{"compound": "orthorhombic-I ZrO2", "space_group": "Pbca", "system": "(010) surface, 5.0 Å film", "method": "SevenNet-0 (machine-learned potential)", "surface energy [J/m2]": 1.20, "measured": "ZrO2 (amorphous): mean surface energy = 0.7 J/m² (surface enthalpy, derived from experimental data)"}
{"compound": "GdOCl", "space_group": "P4/nmm", "system": "(100) surface, 3.9 Å film", "method": "PBEsol", "surface energy [J/m2]": 0.46}
{"compound": "Sc3Ru2Ir", "space_group": "P-3m1", "system": "(10-10) surface, 3.9 Å film", "method": "HSEsol", "remark": "doubtful: it includes the strain energy of another functional's geometry", "surface energy [J/m2]": 2.26}
{"compound": "(100) Ag₃PSe₄ surface", "space_group": "Pmn2₁", "system": "7.8 Å film", "method": "MACE-MPA-0 (machine-learned potential)", "surface energy [J/m2]": 0.21}
{"compound": "Hf-Ir compound HfIr₈", "space_group": "I4/mmm", "system": "(110) face, 11.6 Å film", "method": "r²SCAN+SOC", "remark": "doubtful: it includes the strain energy of another functional's geometry", "surface energy [J/m2]": 2.95}
{"compound": "Y2Ni2Cu3", "space_group": "C2/m", "system": "(100) surface, 8.8 Å film", "method": "HSE06", "remark": "doubtful: it includes the strain energy of another functional's geometry", "surface energy [J/m2]": 1.07}
{"compound": "TaNb2C2", "space_group": "R-3m", "system": "(11-20) surface, 7.8 Å film", "method": "HSEsol+SOC", "remark": "doubtful: it includes the strain energy of another functional's geometry", "surface energy [J/m2]": 3.68}
{"compound": "chromium iron silicide (CrFeSi)", "space_group": "F-43m", "system": "(110) face, 13.1 Å film", "method": "LDA", "remark": "doubtful: it includes the strain energy of another functional's geometry", "surface energy [J/m2]": 3.14}
{"compound": "Rh2Pt", "space_group": "I4/mmm", "system": "(100) surface, 5.4 Å film", "method": "r2SCAN", "surface energy [J/m2]": 2.50}
{"compound": "Pt4Ag5", "space_group": "I4/mmm", "system": "(110) surface, 12.0 Å film", "method": "HSE06", "remark": "doubtful: it includes the strain energy of another functional's geometry", "surface energy [J/m2]": 1.60}
{"compound": "(10-10) Ni₆Ge₂Si surface", "space_group": "P-62m", "system": "16.7 Å film", "method": "HSE06", "remark": "doubtful: it includes the strain energy of another functional's geometry", "surface energy [J/m2]": 1.94}
{"compound": "(110) ordered Zr₀.₅Ti₀.₅O₂ surface", "space_group": "I4₁md", "system": "7.1 Å film", "method": "LDA", "remark": "doubtful: it includes the strain energy of another functional's geometry", "surface energy [J/m2]": 1.29}
{"compound": "(100) HfGeTe surface", "space_group": "P4/nmm", "system": "3.8 Å film", "method": "PBEsol", "surface energy [J/m2]": 0.94}
{"compound": "(100) ordered Ga₀.₂Al₀.₈P₀.₈As₀.₂ surface", "space_group": "Imm2", "system": "5.8 Å film", "method": "N12-SX", "remark": "doubtful: it includes the strain energy of another functional's geometry", "surface energy [J/m2]": 0.99}
{"compound": "Ba2Se3", "space_group": "Cmc21", "system": "(010) surface, 13.2 Å film", "method": "PBEsol", "surface energy [J/m2]": 0.41}
{"compound": "(100) ordered Sn₀.₅Si₂Ge₁.₅C surface", "space_group": "Imm2", "system": "3.5 Å film", "method": "HSE06", "remark": "doubtful: it includes the strain energy of another functional's geometry", "surface energy [J/m2]": 0.78}